Calculated properties

formula	theory	Schottky barrier height for electrons [eV]
Ir (001) on top of rutile-structured GeO₂ (101)	r2SCAN+rVV10 with HSE06 band edges	1.11